Computed values

With PW91, we obtain for AlN$_{4}$Y$_{3}$ (Cmmm, no. 65) (Imma ordering) (remark: doubtful: it includes the strain energy of another functional's geometry) an energy relative to the ordered Cmmm structure of 0.008 meV/atom.